According to PBE0-D3(BJ), the gas-phase reaction Hf(MeCp)F3 → Hf(MeCp)F2 + F has a reactant Hf-F distance to the leaving group of 1.907 Å, a total Mayer-Wiberg bond order to the leaving ligand of 0.82, a relaxed force constant (1/compliance constant) of the scissile bond of 392 N/m, a Bader fragment charge of the leaving ligand before dissociation of -0.72 e and an electronic dissociation energy to unrelaxed fragments of 672 kJ mol⁻¹.